Computed values

| Crystal | Space group | Case | Method | Remark | Result |
|---|---|---|---|---|---|
| aqueous conversion of [Ni(NH3)3(OH)(H2O)2]⁺ (octahedral, triplet) to [Ni(NH3)3(OH)(H2O)]⁺ (square pyramidal, triplet) | - | liquid water as the balancing species | LC-ωPBE-D3(BJ)/SMD//B3LYP-D4 with no outer waters | not checked against measurements | standard Gibbs energy change at 25 °C -4.0 kJ/mol |
| amorphous oxide with a metal composition of In:Ga:Zn = 1:1:2 | - | O atom (bonded to 1 Ga and 2 Zn; 3.24 Å from the defect) at an O vacancy holding one H (charge +1; as H on metal; the missing O was bonded to 2 In and 2 Zn; nearest metals Zn at 1.9 Å, In at 2.1 Å, In at 2.5 Å, Zn at 3.0 Å and Ga at 3.4 Å) | r2SCAN | not checked against measurements; a learned potential made the glass; without the cell's charged background, about 0.2 eV higher per unit of positive charge; with the core hole its sign may differ | initial-state O 1s core-level shift (CLS) from the mean O binding energy in the defect-free film 0.27 eV; initial-state chemical shift of the O 1s XPS binding energy from the same atom's defect-free value 0.29 eV |
| the gas-phase dissociative electron attachment e⁻ + Mo(NtBu)2(OH)2 → Mo(NtBu)2(OH)⁻ + OH | - | - | r2SCAN-D4//ωB97X-D3(BJ) | not checked against measurements | thermodynamic energy threshold E_thr at 0 K 3.27 eV |
| alpha-trisilicon tetranitride | - | K_Si center, at the 6c position, 4 × N at ⟨d⟩ = 1.74 Å | r2SCAN | - | d_min(K–N), q = 0 2.49 angstrom; Δr(K) from the lattice site, q = 0 2.39 angstrom; d_min(K–N), q = -1 2.49 angstrom; Δr(K) from the lattice site, q = -1 2.32 angstrom; d_min(K–N), q = -2 2.51 angstrom; Δr(K) from the lattice site, q = -2 2.27 angstrom |
| α-cristobalite SiO2(101) with 4.9 single silanols per nm² | - | Si atom (in a molecule with no bond to the surface; bonded to O and 3 C) of intact adsorbed SiMe3(OEt), coverage 0.61 per nm² | HSE06 ΔSCF on r2SCAN+rVV10 geometries | not checked against measurements | core-level Si 2p3/2 binding-energy shift (relative to Si bonded to O and 3 C in gaseous SiMe3(OEt)) 0.16 eV |
| clean copper (111) surface | - | reaction HfCp(NMe2)3 → Hf(C5H5)(NMe2)2* + NMe2* (HfCp(NMe2)3 = (cyclopentadienyl)tris(dimethylamido)hafnium) at a full inhibitor layer of 1-hexyne (bound by BuCCH → C6H9* + ½ H2; 6.1 per nm²), less one molecule per cell,, A = 1.48 nm² per cell | r2SCAN+rVV10 | not checked against measurements; a surface atom is drawn up, over an unknown barrier; from a constrained structure, not a true saddle | E_TS relative to the separated reactants 3.66 eV; E_TS − E_IS, with the adsorbed state as initial state (IS) 4.32 eV; shift of the transition-state energy by the inhibitor, inhibited less uninhibited surface, each at its best site 4.43 eV |
| atomic La (isolated, charge 0) | - | lowest-energy UKS solution found | scalar-relativistic PBE0 | - | net number of unpaired spins 1 |
| (La, Ce)-codoped ZrO2 in the antipolar Pbca structure (6.25% and 3.12% cation substitution, respectively, with compensating vacancies at 1.56% of O sites) | - | cell and ions relaxed to zero stress, single Zr29La2CeO63 SQS cell | r2SCAN+rVV10 | - | effective coordination number of La 6.6; d_mean(La), bond length 2.394 angstrom; effective coordination number of Zr 6.7; d_mean(Zr), bond length 2.149 angstrom; effective coordination number of Ce 6.7; d_mean(Ce), bond length 2.274 angstrom |
| a-TiO2 with an OH site density of 4.1 sites/nm² | - | reaction [C4H9S]* + Ti(NMe2)4 → NMe2* + [C4H9S]Ti(NMe2)3 (Ti(NMe2)4 = tetrakis(dimethylamido)titanium) at a full inhibitor layer of butanethiol (bound by BuSH + OH* → C4H9S* + H2O; 2.7 per nm²), A = 1.46 nm² per cell | rev-vdW-DF2//r2SCAN+rVV10 | not checked against measurements; one patch of a glass that a learned potential made | ΔE_rxn (separated reactants → separated products) 0.22 eV |
| reduced-density amorphous InGaZnO4 (ρ = 5.24 g cm⁻³) | - | Ga atom (bonded to 4 O; 3.16 Å from the defect) at interstitial H (charge -1; as a hydroxyl; nearest metals Ga at 2.4 Å, Zn at 2.8 Å, In at 2.9 Å, Ga at 3.0 Å and Ga at 3.2 Å) | LAK on r2SCAN geometries | such values missed their lab check; a learned potential made the glass; it may ionize in a larger cell; metals trap two of the electrons, and in HSE06 such forms are almost never as stable as charge +1; includes a lasting rearrangement of the glass | ⁷¹Ga C_Q 15.4 MHz |
| a-HfO2 with an OH site density of 6.7 sites/nm² | - | reaction O-H* + AsH3 → O-AsH2* + H2, A = 1.19 nm² per cell | HSE06-D3(BJ)//r2SCAN+rVV10 | r2SCAN+rVV10 missed its lab check on barriers; a lower path may exist; one patch of a glass that a learned potential made | E_TS − E_IS, with the adsorbed state as initial state (IS) 2.43 eV; E_TS relative to the separated reactants 1.74 eV |
| adsorbate-free Ru(0001) | - | S atom (bonded to 2 O, and to Ru of the surface) of intact adsorbed SO2, coverage = 0.99/nm2 | RPBE ΔSCF on r2SCAN+rVV10 geometries | - | S 2p3/2 core-electron binding energy (CEBE) from E_F on a scale anchored to one measured line 164.25 eV |
| Hf2PdSb3 | P-4m2, No. 115 | at the r2SCAN equilibrium geometry | HSE06 | - | ⟨v_F⟩ 7.38 ×10⁵ m/s |
| pair of neutral Sc and Mo atoms in vacuum | - | lowest state found, E(AB) − E(A) − E(B) | scalar-relativistic Hartree-Fock | not checked against measurements | interatomic potential at 0.6 Å 883.4 eV; interatomic potential at 0.7 Å 528.7 eV; interatomic potential at 0.8 Å 313.4 eV; interatomic potential at 0.9 Å 189.6 eV; interatomic potential at 1 Å 119.2 eV; interatomic potential at 1.1 Å 76.91 eV |
| V_O in amorphous In-Zn-O (In:Zn = 1:2 at. ratio) | - | mean over samples | DD-PBE0 | a learned potential made the glass; not checked against measurements; some of its traps are shallow in r2SCAN, and may ionise in a larger cell | E_CBM − ε(+2/0), each charge state in its own ground-state site -0.10 eV |
| reaction Rh(CH3CH(CH2)CH3)F2* → Rh(CH3CH(CH2)CH3)F* + F* on Al/Rh-terminated RhAl(110) | - | - | r2SCAN+rVV10//rev-vdW-DF2 | this method puts whole depositions too far uphill | reaction energy for separately adsorbed reactants and products -0.15 eV |
| AlN (amorphous) | - | one Ne atom, at the bottleneck of one cell, in a ring of 4 Al and 4 N atoms, centered 1.66 Å from the nearest atom of the unperturbed glass, shortest contact Ne–Al 2.02 Å | rev-vdW-DF2 on r2SCAN+rVV10 geometries | not checked against measurements; a learned potential made the glass; bonds of the glass change | permeation energy barrier ΔE_perm (top of the easiest pathway through the glass, with the free gas as zero) 4.24 eV; E_a for diffusion (highest transition state on the easiest route through the glass vs. the most stable site) 3.50 eV |
| pair of neutral Cs and Lu atoms in vacuum | - | lowest-energy electronic solution found, classical scattering integral over the repulsive part of the pair potential, energy as E_CM | scalar-relativistic Hartree-Fock | not checked against measurements | elastic momentum-transfer cross section Q_m at 100 eV 6.19 Å²; elastic momentum-transfer cross section Q_m at 300 eV 3.80 Å²; elastic momentum-transfer cross section Q_m at 1000 eV 2.11 Å²; elastic momentum-transfer cross section Q_m at 3000 eV 1.18 Å² |
| gaseous tricarbonyl(methylcyclopentadienyl)manganese (Mn(MeCp)(CO)3) | - | C atom (bonded to H, 2 C and Mn; C-C 1.41 to 1.43 Å, C-Mn 2.14 Å; one of 2 alike), one molecule in free space | r2SCAN ΔSCF on r2SCAN+rVV10 geometries | its lab check passed, but lacked some of these elements | C 1s binding energy (referenced to the vacuum level, calibrated to one measured line) 290.98 eV; ΔE_B(C 1s) relative to C bound to 4 H in CH4(g) 0.13 eV; C 1s BE shift, initial-state part (reference: C bonded to 4 H in gas-phase CH4) 1.76 eV; C 1s BE shift due to final-state effects, referenced to C with 4 bonded H neighbors in CH4 vapor -1.63 eV |
| Ge(001)-2×1:H with one B substituent at the partner site of the first atom's dimer | - | reaction H* + H* → H2(g) (recombinative desorption) at neighbouring atoms of two dimers in one row (Ge-H and Ge-H), no H bonded to B, surface unit cell of 2.56 nm² | transition-state theory on rev-vdW-DF2//r2SCAN+rVV10 | r2SCAN+rVV10 missed its lab check on barriers | log10 of the rate coefficient for crossing the barrier, in s⁻¹, at 300 °C 2.5; log10 of the rate coefficient for crossing the barrier, in s⁻¹, at 400 °C 4.1; log10 of the rate coefficient for crossing the barrier, in s⁻¹, at 500 °C 5.3 |
| amorphous oxide with a metal composition of In:Ga:Zn = 3:2:1 | - | In atom (bonded to 5 O and 1 H; to 6 O without the defect; 1.79 Å from the defect) at an O vacancy holding one H (charge -1; as H on metal; the missing O was bonded to 2 In and 2 Ga; nearest metals In at 2.0 Å, In at 2.3 Å, Ga at 2.3 Å, Ga at 2.3 Å and In at 2.9 Å) | HSE06 on r2SCAN geometries | such values missed their lab check, which had only other elements; a learned potential made the glass; it may ionize in a larger cell; metals trap two of the electrons, and in HSE06 such forms are almost never as stable as charge +1 | C_Q (e²qQ/h) of ¹¹⁵In -164 MHz |
| diamond cubic elemental silicon | Fd-3m, No. 227 | F_Si center | DD-RSH-CAM | - | d_min(F–Si), q = +1 1.61 angstrom; Δr(F) from the lattice site, q = +1 0.86 angstrom; d_min(F–Si), q = 0 1.62 angstrom; Δr(F) from the lattice site, q = 0 0.91 angstrom; d_min(F–Si), q = -1 1.61 angstrom; Δr(F) from the lattice site, q = -1 1.23 angstrom |
| adsorbate-free Rh(111) | - | C atom (bonded to 3 H and N; one of 6 alike) of intact adsorbed SiH(NMe2)3, coverage = 1.01/nm2 | r2SCAN on r2SCAN+rVV10 geometries | partly dissociated, with a bond stretched by over 18%; at best metastable, as a reacted form is lower | ground-state Bader charge of C 0.28 e; final-state partial charge on C from Bader analysis, including the charge of the core hole -0.79 e; Bader electron gain ΔN of the adsorbate in response to core ionization (overestimates the transferred charge) 0.57; initial-state C 1s CLS range over like atoms (max − min) 0.38 eV |
| surface reaction Al(CH3)2(ads) + MoOF4(ads) → Al(CH3)2F(ads) + MoOF3(ads) on Mo(110) | - | - | r2SCAN+rVV10//rev-vdW-DF2 | this method puts whole depositions too far uphill; a pose with a barely broken bond is lower | reaction energy for separately adsorbed reactants and products -0.94 eV |